DFT (LDA) gives a sheet of IrSnSe4 (C2/m) (1 layer) a density of electronic states g(E) within roughly 0.2 eV on either side of the Fermi level of 0.844 states/eV per atom.
HISS predicts that Zn6Zr5Y(0 0 1) surface (Immm, No. 71) (film 7.1 angstroms in thickness) has a density of electronic states g(E) within roughly 0.2 eV on either side of the Fermi level of 0.659 states/eV per atom.
MS-PBEl gives AlZnAu2La (I-4m2, No. 119) a density of electronic states g(E) within roughly 0.2 eV on either side of the Fermi level of 0.649 states/eV per atom.
DFT (LDA) gives V2PdTe6 (C2/m, No. 12) a density of electronic states g(E) within roughly 0.2 eV on either side of the Fermi level of 0.809 states/eV per atom, a spin polarisation in the vicinity of the Fermi level of 26.86 % and a maximum local spin moment of 1.119 μ_B.
r²SCAN+D3(BJ) predicts that Cu5Ag(0 1 0) surface (Amm2, No. 38) (film 3.9 angstroms in thickness) has a density of electronic states g(E) within roughly 0.2 eV on either side of the Fermi level of 0.281 states/eV per atom.
DFT-PBEsol gives a (010) thin film of Ga2Sr2BaSi2 (~12 Å thick, indexed on the ordered crystal's axes, outermost Ba replaced by Na) a density of electronic states g(E) within roughly 0.2 eV on either side of the Fermi level of 0.476 states/eV per atom.
DFT-PBEsol predicts that NbTa2P(0 1 0) surface (Cmcm, No. 63) (film 9.6 angstroms in thickness) has a density of electronic states g(E) within roughly 0.2 eV on either side of the Fermi level of 0.839 states/eV per atom.
DFT-PBEsol predicts that a (100) film of Ni2InSn2 (about 9 Å thick ({100} on the underlying tetragonal axes), with Bi for the outermost Sn) (remark: doubtful) has a density of electronic states g(E) within roughly 0.2 eV on either side of the Fermi level of 0.525 states/eV per atom.
HSEsol predicts that Ag2ScY3 (P4/mmm, No. 123) has a density of electronic states g(E) within roughly 0.2 eV on either side of the Fermi level of 0.800 states/eV per atom.
DFT-PBEsol predicts that In4CuY5(1 1 0) surface (P4/mmm, No. 123) (film 4.9 angstroms in thickness) has a density of electronic states g(E) within roughly 0.2 eV on either side of the Fermi level of 0.936 states/eV per atom.
DFT-r2SCAN gives ZnRh2(0 0 1) surface (I4/mmm, No. 139) (film 21.9 angstroms in thickness) a density of electronic states g(E) within roughly 0.2 eV on either side of the Fermi level of 1.416 states/eV per atom.
DFT-r2SCAN gives Rh2AgSn4 (R-3m) a density of electronic states g(E) within roughly 0.2 eV on either side of the Fermi level of 0.397 states/eV per atom.
DFT-HSE06 predicts that Sn2Al3FeY3(10-10) surface (P-62m, No. 189) (film 6.2 angstroms in thickness) has a density of electronic states g(E) within roughly 0.2 eV on either side of the Fermi level of 0.520 states/eV per atom.
DFT-r2SCAN predicts that Cu4Ni(1 1 0) surface (I4/m, No. 87) (film 4.0 angstroms in thickness) (remark: doubtful) has a density of electronic states g(E) within roughly 0.2 eV on either side of the Fermi level of 0.551 states/eV per atom.
DFT-r2SCAN predicts that NiAs-type TiSe(11-20) surface (P63/mmc, No. 194) (film 6.7 angstroms in thickness) has a density of electronic states g(E) within roughly 0.2 eV on either side of the Fermi level of 0.658 states/eV per atom.
DFT-PBEsol predicts that a (110) thin film of IrMnCrSi (roughly 8 angstroms thick) (remark: doubtful) has a density of electronic states g(E) within roughly 0.2 eV on either side of the Fermi level of 0.617 states/eV per atom, a spin polarisation in the vicinity of the Fermi level of 38.94 % and a maximum local spin moment of 3.312 μ_B.
DFT (LDA) gives Sc2C (P-3m1) a density of electronic states g(E) within roughly 0.2 eV on either side of the Fermi level of 0.957 states/eV per atom and a mean Fermi speed of 2.059 10⁵ m/s.
r²SCAN+SOC gives the (10-10) surface of CaHgSn (P63mc) (12.5 Å film) a density of electronic states g(E) within roughly 0.2 eV on either side of the Fermi level of 0.384 states/eV per atom.
r²SCAN+D3(BJ) predicts that HfN(10-10) surface (P63/mmc, No. 194) (film 5.4 angstroms in thickness) (remark: doubtful: the average over energy may be far from the value at the Fermi level itself, and can even change the other way) has a density of electronic states g(E) within roughly 0.2 eV on either side of the Fermi level of 0.405 states/eV per atom.
mBEEF predicts that PdMg2(1 0 0) surface (I4/mcm, No. 140) (film 6.3 angstroms in thickness) has a density of electronic states g(E) within roughly 0.2 eV on either side of the Fermi level of 0.424 states/eV per atom.
MVS gives PdIrSi2(0 1 0) surface (Pmc21, No. 26) (film 6.1 angstroms in thickness) a density of electronic states g(E) within roughly 0.2 eV on either side of the Fermi level of 0.211 states/eV per atom.
DFT (LDA) predicts that the (010) surface of Y5TiN6 (C2/m) (5.0 Å film) has a density of electronic states g(E) within roughly 0.2 eV on either side of the Fermi level of 0.307 states/eV per atom.
r²SCAN+SOC predicts that ordered ScTa0.5Nb0.5Ge(0 0 1) surface (P-4m2, No. 115) (film 7.4 angstroms in thickness) (remark: doubtful) has a density of electronic states g(E) within roughly 0.2 eV on either side of the Fermi level of 0.872 states/eV per atom.
DFT-PBEsol gives MoTi2HfN4 (P-3m1, No. 164) a density of electronic states g(E) within roughly 0.2 eV on either side of the Fermi level of 0.490 states/eV per atom, a GH of 175.8 GPa, a VRH-averaged elastic modulus E of 439.4 GPa, a C11 of 484.7 GPa, a C12 of 124.9 GPa and a C13 of 209.2 GPa.